LDA gives rhombohedral cobalt tin sulfide (CoSnS3) [#161] (collinear AFM, moments changing sign from one (0001) plane to the next) a DOS near EF (about ±0.2 eV) of 0.536 states/eV per atom and a max. atomic spin moment ms of 0.000 μ_B.